r2SCAN+rVV10 predicts that a (110)-oriented surface of monoclinic Hg₂SnS₂Br₂ (space group P2₁/c) has a surface energy of 0.3 J/m². DFT-r2SCAN predicts that the (10-13) surface of BaAgP (space group P63/mmc) has a surface energy of 0.7 J/m². DFT-r2SCAN predicts that a (101̄1)-oriented surface of WC-type ZrS has a surface energy of 1.6 J/m². DFT-r2SCAN predicts that a (110)-oriented surface of tetragonal Ti₄VGa₃ (space group I4/mmm) has a surface energy of 2.3 J/m². DFT-r2SCAN gives a (112)-oriented surface of tetragonal CdGa₂SnN₄ (space group I4̄2m) (remark: may be polar) a surface energy of 1.7 J/m². DFT-r2SCAN gives a (010)-oriented surface of orthorhombic TiFe₂Co₅ (space group Pbam) a surface energy of 2.5 J/m². DFT-r2SCAN predicts that a (011)-oriented surface of monoclinic CaLaCoNbO₆ (space group Pc) (remark: may be polar) has a surface energy of 1.2 J/m². DFT-r2SCAN predicts that a (110)-oriented surface of cubic LiMgPtAl (space group F4̄3m) has a surface energy of 1.2 J/m². DFT-r2SCAN predicts that a (100)-oriented surface of tetragonal Si₂BSb (space group I4̄2d) has a surface energy of 1.1 J/m². DFT-r2SCAN predicts that a (110)-oriented surface of monoclinic Pb₂P₃O₁₀ (space group Cm) has a surface energy of 0.4 J/m². DFT-r2SCAN gives the (210) surface of Zr3Zn2O (space group P4132) a surface energy of 1.8 J/m². DFT-r2SCAN predicts that a (041)-oriented surface of orthorhombic HfAs (space group Cmcm) has a surface energy of 1.4 J/m². DFT-r2SCAN predicts that the (130) surface of V3GaN (space group Cmcm) has a surface energy of 1.8 J/m². DFT-r2SCAN predicts that a (112)-oriented surface of tetragonal KMoN₂ (space group I4̄2d) has a surface energy of 0.7 J/m². DFT-r2SCAN predicts that the (001) surface of Cd4GeS6 (space group Cc) has a surface energy of 0.5 J/m². DFT-r2SCAN gives the (101) surface of CaAg5In (space group Pnma) a surface energy of 0.9 J/m².